With GGA-PBEsol, we obtain for BaSrAsBr [R3m, no. 160] a formation energy per atom of -1.6 eV atom⁻¹.

Calculations on In6BAs7 [R3m, no. 160] with HSE yield a formation energy per atom of -0.1 eV atom⁻¹.

Calculations on Y2ZnAl [Amm2] with HSE (remark: doubtful: it includes the strain energy of another functional's geometry) yield a formation energy per atom of -0.4 eV atom⁻¹.

Calculations on TaTi2W3 [P4/mmm] with r²SCAN yield a formation energy per atom of 0.1 eV atom⁻¹.

Calculations on Ca2PN3 [Cmc2_1, no. 36] with vdW-DF3-opt2 yield a formation energy per atom of -1.2 eV atom⁻¹.

Calculations on ordered Cd0.5Zn0.5Te [P3m1, no. 156] with r2SCAN+rVV10 yield a formation energy per atom of -0.2 eV atom⁻¹.

With rSCAN, we obtain for BaSr2Ga3Sn3H3 [R3] (remark: doubtful: it includes the strain energy of another functional's geometry) a formation energy per atom of -0.6 eV atom⁻¹.

With r²SCAN, we obtain for ordered TiGe0.5Si1.5 [C2, no. 5] a formation energy per atom of -0.5 eV atom⁻¹.